First-principles data

LiPdH (P4/mmm) was studied in DFT-r2SCAN, where its colour CIELAB (L*) equals 67, its colour CIELAB (a*) equals -6, its colour CIELAB (b*) equals -10 and its colour CIELAB (C*) equals 12.

CaMg2NpO6 (R3) was studied in r2SCAN+U, where its mean Bader basin volume (Ca) equals 11.6 Å³, its mean Bader basin volume (Mg) equals 4.8 Å³, its mean Bader basin volume (Np) equals 14.2 Å³ and its mean Bader basin volume (O) equals 14.7 Å³.